First-principles data

- aqueous [TiF(OH)4(H2O)]⁻, octahedral, singlet: B3LYP-D4/C-PCM with 12 explicit outer waters mean Ti–F bond distance 1.952 Å, average titanium–hydroxide bond distance 1.895 Å, mean Ti–O(aqua) distance 2.595 Å, number of solute–outer water hydrogen bonds with the solute as donor 5, no. of H-bonds accepted from outer H₂O 9